Computed values

AgMnO4 in P21/c / r2SCAN meta-GGA / avg. Bader vol. (Ag) 16.1 Å^3 / avg. Bader vol. (Mn) 7.2 Å^3 / avg. Bader vol. (O) 14.4 Å^3
Sr3MgSi2O8 in P-3m1 / r2SCAN meta-GGA / avg. Bader vol. (Sr) 16.2 Å^3 / avg. Bader vol. (Mg) 4.5 Å^3 / avg. Bader vol. (Si) 2.7 Å^3 / avg. Bader vol. (O) 14.9 Å^3
FeNi6Pd in P4/mmm / r2SCAN meta-GGA / avg. Bader vol. (Fe) 10.1 Å^3 / avg. Bader vol. (Ni) 10.9 Å^3 / avg. Bader vol. (Pd) 14.6 Å^3
LaScIn6 in P4/mmm / r2SCAN meta-GGA / avg. Bader vol. (La) 23.4 Å^3 / avg. Bader vol. (Sc) 13.7 Å^3 / avg. Bader vol. (In) 27.0 Å^3
Y6Mn2In in Immm / r2SCAN meta-GGA / avg. Bader vol. (Y) 22.8 Å^3 / avg. Bader vol. (Mn) 32.8 Å^3 / avg. Bader vol. (In) 46.5 Å^3
AgTe2Se in R3m / r2SCAN+rVV10 / avg. Bader vol. (Ag) 19.4 Å^3 / avg. Bader vol. (Te) 28.7 Å^3 / avg. Bader vol. (Se) 25.0 Å^3
AgPt2F11 in I4/mcm / r2SCAN meta-GGA / avg. Bader vol. (Ag) 17.2 Å^3 / avg. Bader vol. (Pt) 11.5 Å^3 / avg. Bader vol. (F) 13.8 Å^3
CuIn2 in Fddd / r2SCAN meta-GGA / avg. Bader vol. (Cu) 15.3 Å^3 / avg. Bader vol. (In) 21.9 Å^3
CsLiZrCl6 in P-31c / r2SCAN+rVV10 / avg. Bader vol. (Cs) 38.7 Å^3 / avg. Bader vol. (Li) 3.6 Å^3 / avg. Bader vol. (Zr) 11.6 Å^3 / avg. Bader vol. (Cl) 33.1 Å^3
Ca2CuIn6Sn2 in P4/mmm / r2SCAN meta-GGA / avg. Bader vol. (Ca) 14.4 Å^3 / avg. Bader vol. (Cu) 16.5 Å^3 / avg. Bader vol. (In) 26.9 Å^3 / avg. Bader vol. (Sn) 32.4 Å^3
CaCu2Ga in P63/mmc / r2SCAN meta-GGA / avg. Bader vol. (Ca) 15.2 Å^3 / avg. Bader vol. (Cu) 19.3 Å^3 / avg. Bader vol. (Ga) 21.6 Å^3
Mn2Co2Pd2GaAl in P-4m2 / r2SCAN meta-GGA / avg. Bader vol. (Mn) 10.7 Å^3 / avg. Bader vol. (Co) 13.8 Å^3 / avg. Bader vol. (Pd) 18.9 Å^3 / avg. Bader vol. (Ga) 12.4 Å^3 / avg. Bader vol. (Al) 6.6 Å^3
Y4(Te4O10)(SO4)4 in P-1 / r2SCAN meta-GGA / avg. Bader vol. (Y) 12.6 Å^3 / avg. Bader vol. (Te) 20.0 Å^3 / avg. Bader vol. (S) 3.4 Å^3 / avg. Bader vol. (O) 16.5 Å^3
Gd5Ga3 in P4/ncc / r2SCAN meta-GGA / avg. Bader vol. (Gd) 23.2 Å^3 / avg. Bader vol. (Ga) 31.8 Å^3
La3TiP5 in P63/mcm / r2SCAN meta-GGA / avg. Bader vol. (La) 20.4 Å^3 / avg. Bader vol. (Ti) 9.6 Å^3 / avg. Bader vol. (P) 24.6 Å^3
Ba6SbAs2I3 in C2/m / r2SCAN+rVV10 / avg. Bader vol. (Ba) 30.9 Å^3 / avg. Bader vol. (Sb) 58.2 Å^3 / avg. Bader vol. (As) 48.8 Å^3 / avg. Bader vol. (I) 56.6 Å^3
La8C3NCl4 in R-3m / r2SCAN meta-GGA / avg. Bader vol. (La) 23.3 Å^3 / avg. Bader vol. (C) 19.4 Å^3 / avg. Bader vol. (N) 16.4 Å^3 / avg. Bader vol. (Cl) 27.7 Å^3
Nb2V3As2 in C2/m / r2SCAN meta-GGA / avg. Bader vol. (Nb) 16.5 Å^3 / avg. Bader vol. (V) 11.7 Å^3 / avg. Bader vol. (As) 19.3 Å^3
TiTaVIr in F-43m / r2SCAN meta-GGA / avg. Bader vol. (Ti) 9.7 Å^3 / avg. Bader vol. (Ta) 15.1 Å^3 / avg. Bader vol. (V) 12.3 Å^3 / avg. Bader vol. (Ir) 24.1 Å^3
C14H14BrNO5 in P21 / r2SCAN+rVV10 / avg. Bader vol. (C) 8.3 Å^3 / avg. Bader vol. (H) 6.0 Å^3 / avg. Bader vol. (O) 15.6 Å^3 / avg. Bader vol. (N) 6.6 Å^3 / avg. Bader vol. (Br) 35.3 Å^3
Hf5Ru4Au in P4/mmm / r2SCAN meta-GGA / avg. Bader vol. (Hf) 13.2 Å^3 / avg. Bader vol. (Ru) 21.1 Å^3 / avg. Bader vol. (Au) 23.8 Å^3
VMo4 in R-3m / r2SCAN meta-GGA / avg. Bader vol. (V) 10.7 Å^3 / avg. Bader vol. (Mo) 16.2 Å^3
InTa4Te8 in F-43m / r2SCAN+rVV10 / avg. Bader vol. (In) 23.2 Å^3 / avg. Bader vol. (Ta) 16.5 Å^3 / avg. Bader vol. (Te) 33.5 Å^3
Rh2InGe in Pmmn / r2SCAN meta-GGA / avg. Bader vol. (Rh) 18.4 Å^3 / avg. Bader vol. (In) 18.5 Å^3 / avg. Bader vol. (Ge) 13.4 Å^3
HfZr2Pd4Sb4 in I-42m / r2SCAN meta-GGA / avg. Bader vol. (Hf) 15.0 Å^3 / avg. Bader vol. (Zr) 15.0 Å^3 / avg. Bader vol. (Pd) 22.6 Å^3 / avg. Bader vol. (Sb) 28.9 Å^3
ZrTiCSe in P-3m1 / r2SCAN meta-GGA / avg. Bader vol. (Zr) 12.8 Å^3 / avg. Bader vol. (Ti) 9.4 Å^3 / avg. Bader vol. (C) 14.8 Å^3 / avg. Bader vol. (Se) 23.0 Å^3
Sc6C3S2 in C2/m / r2SCAN meta-GGA / avg. Bader vol. (Sc) 11.6 Å^3 / avg. Bader vol. (C) 19.4 Å^3 / avg. Bader vol. (S) 25.7 Å^3
Cs3Bi7Se12 in Cm / r2SCAN+rVV10 / avg. Bader vol. (Cs) 38.7 Å^3 / avg. Bader vol. (Bi) 24.1 Å^3 / avg. Bader vol. (Se) 35.3 Å^3
Ba3Fe2PtO9 in P63mc / r2SCAN+U / avg. Bader vol. (Ba) 21.3 Å^3 / avg. Bader vol. (Fe) 7.1 Å^3 / avg. Bader vol. (Pt) 11.7 Å^3 / avg. Bader vol. (O) 12.1 Å^3
CeRh6Si4 in P-6m2 / r2SCAN meta-GGA / avg. Bader vol. (Ce) 18.1 Å^3 / avg. Bader vol. (Rh) 16.4 Å^3 / avg. Bader vol. (Si) 10.8 Å^3
In2RhS4 in Imma / r2SCAN meta-GGA / avg. Bader vol. (In) 18.7 Å^3 / avg. Bader vol. (Rh) 14.8 Å^3 / avg. Bader vol. (S) 24.2 Å^3
La3Zn2Ga3 in Cmcm / r2SCAN meta-GGA / avg. Bader vol. (La) 24.8 Å^3 / avg. Bader vol. (Zn) 20.2 Å^3 / avg. Bader vol. (Ga) 25.2 Å^3